Simulation summary

formula, symmetry, system, method, result, experiment
monoclinic ScAgSSe, Cm, (010) in-plane biaxial strain of -3%, PBE0, computed direct band gap 3.040 eV, -
aluminum, -, -, DFT (PBEsol), electron-phonon coupling constant λ 0.407; electron mean free path λ (300 K) 23.05 nm, electron–phonon coupling constant 0.4